* Si5C4Ge in Imm2, -0.75% biaxial strain in the (001) plane: PET-OMat-S (machine-learned potential) strain energy 1.290 meV per atom, half-trace of the in-plane stress tensor (compression negative) -2.343 GPa
* HfSSe in P2/m, No. 10, +2.25% biaxial strain in the (100) plane: PET-OMat-S+D3(BJ) (machine-learned potential) lowest optical phonon frequency at Γ (imaginary shown as negative) 56.53 cm^-1
* In4GaPSb4 in Cm, +1% biaxial strain in the (010) plane: PBE strain energy 1.446 meV per atom, half-trace of the in-plane stress tensor (compression negative) 0.850 GPa
* B1 GaN: PBEsol mass per unit volume 7.386 g/cm³, mean NN distance 2.111 Å, cell length a 4.223 Å, avg. NN distance at the Ga site (6 neighbors) 2.111 Å; vs experiment: GaN (wurtzite, P63mc): density = 6.1 g/cm³ (300 K)
* CaMg₄Yb in P-6m2, No. 187: PET-OMat-S (machine-learned potential) (remark: without LO-TO splitting) maximum zone-center phonon frequency (no LO-TO splitting) 312 cm^-1
* AgGaSeTe in Cc: GW (G₀W₀@PBE) computed min. direct gap 0.877 eV
* NbMoCo₆ in P-6m2, No. 187, -1.5% uniaxial strain along [0001]: LDA (VWN) (remark: doubtful) mean density of states in a window of roughly ±0.2 eV centred on EF 1.034 states/eV per atom
* Al₂TaNbS₈ in C2, No. 5, +1.5% biaxial strain in the (001) plane: RPBE (remark: doubtful) harmonic average of the effective mass of holes over crystal directions 1.145 m_0